{"compound": "GaAl₅N₆", "space_group": "P31m", "system": "carbon incorporated on the nitrogen sublattice (CN) (site 1 of 3), 1 in 18", "method": "DFT-PBE", "net spin moment of the cell [μB]": 0.999, "largest spin moment on one atom [μB]": 0.282}
{"compound": "ordered Mg₀.₅Cd₀.₅SO₄", "space_group": "Amm2", "system": "nitrogen incorporated on the oxygen sublattice (NO) (site 2 of 4), 12.5% N", "method": "DFT (r2SCAN)", "net spin moment of the cell [μB]": 1}
{"compound": "Cu₂ScGaO₄", "space_group": "P3̄m1", "system": "neutral oxygen self-interstitial (Oᵢ), 32-atom cell", "method": "DFT-PBE", "remark": "doubtful: the moment doesn't fit the electron count, so bands are partly filled on this k-mesh", "net spin moment of the cell [μB]": 0.877, "largest spin moment on one atom [μB]": 0.172}
{"compound": "CdZn₅STe₅", "space_group": "P3m1", "system": "aluminum incorporated on the cadmium sublattice (AlCd), 1 in 4", "method": "DFT (r2SCAN)", "remark": "doubtful: the moment doesn't fit the electron count, so bands are partly filled on this k-mesh", "net spin moment of the cell [μB]": 0.556, "largest spin moment on one atom [μB]": 0.045}
{"compound": "KLiTa2O6", "space_group": "Pmm2", "system": "neutral O vacancy (site 3 of 4), 30-atom cell", "method": "DFT-PBEsol", "remark": "doubtful: the moment doesn't fit the electron count, so bands are partly filled on this k-mesh", "net spin moment of the cell [μB]": 0.833, "largest spin moment on one atom [μB]": 0.115}
{"compound": "InGaO₃", "space_group": "R3c", "system": "cadmium incorporated on the indium sublattice (CdIn), 25% Cd", "method": "DFT-PBEsol", "net spin moment of the cell [μB]": 0.998, "largest spin moment on one atom [μB]": 0.130}
{"compound": "Hf3ZrSe8", "space_group": "P2/m", "system": "neutral Hf vacancy (site 1 of 3), 24-atom cell", "method": "vdW-DF-C09", "remark": "doubtful", "net spin moment of the cell [μB]": 0.005}
{"compound": "ordered Ge₀.₇₅Si₀.₂₅O₂", "space_group": "R3̄", "system": "gallium incorporated on the germanium sublattice (GaGe), 1 in 6", "method": "DFT (r2SCAN)", "net spin moment of the cell [μB]": 1, "largest spin moment on one atom [μB]": 0.088}
{"compound": "ZnIn₂S₄", "space_group": "Fd3̄m", "system": "magnesium incorporated on the indium sublattice (MgIn), 25% Mg", "method": "DFT-PBE", "remark": "doubtful: the moment doesn't fit the electron count, so bands are partly filled on this k-mesh", "net spin moment of the cell [μB]": 0.805, "largest spin moment on one atom [μB]": 0.068}
{"compound": "CsRb3H4", "space_group": "Pm-3m", "system": "neutral H interstitial, 32-atom cell", "method": "WC", "net spin moment of the cell [μB]": 1, "largest spin moment on one atom [μB]": 0.026}
{"compound": "GeSi₆", "space_group": "Cm", "system": "neutral missing silicon atom (VSi) (site 1 of 12), 42-atom cell", "method": "DFT (LDA)", "remark": "doubtful", "net spin moment of the cell [μB]": 0.007}
{"compound": "ordered Hf₀.₅Ti₀.₅O₂", "space_group": "Pmma", "system": "nitrogen incorporated on the oxygen sublattice (NO) (next to 3 Hf), 12.5% N", "method": "PBEsol+U", "net spin moment of the cell [μB]": 1, "largest spin moment on one atom [μB]": 0.387}
{"compound": "GaAl3Sb2As2", "space_group": "Pm", "system": "neutral Al vacancy (site 3 of 3), 32-atom cell", "method": "DFT-PBEsol", "remark": "doubtful", "net spin moment of the cell [μB]": 0.019, "largest spin moment on one atom [μB]": 0.002}
{"compound": "CaHgOS", "space_group": "P6₃mc", "system": "fluorine incorporated on the oxygen sublattice (FO), under +1.6% of biaxial strain in the (0001) plane (on the ordered crystal's own axes), 25% F", "method": "DFT (r2SCAN)", "remark": "doubtful: the moment doesn't fit the electron count, so bands are partly filled on this k-mesh", "net spin moment of the cell [μB]": 0.796, "largest spin moment on one atom [μB]": 0.191}
{"compound": "Ga₅AlN₆", "space_group": "Cm", "system": "neutral missing gallium atom (VGa) (site 1 of 5), 24-atom cell", "method": "DFT-PBE", "remark": "doubtful", "net spin moment of the cell [μB]": 2.999}
{"compound": "CrSiTe3", "system": "Fe substituting for Cr in a sheet, 1 in 6", "method": "DFT (r2SCAN)", "remark": "doubtful", "net spin moment of the cell [μB]": 16}